First-principles data

Within TASK on r²SCAN+rVV10 geometries, HfS2 (P-3m1) with V on 2.08% of the Hf sites (3.1×10²⁰ cm⁻³) (bulk layered crystal, periodic array of neutral dopants, at the undoped r2SCAN+rVV10 lattice, no spin-orbit coupling) (remark: not checked against measurements) is found to have a calculated mean energy of the minority-spin V d level in the gap (above the valence band edge) of 1.75 eV, a calculated bottom of the minority-spin V d level in the gap (above the valence band edge) of 1.70 eV, a calculated top of the minority-spin V d level in the gap (above the valence band edge) of 1.79 eV, a filling of the minority-spin V d level in the gap of 0.0 % and a share on V of the minority-spin V d level in the gap of 78 %.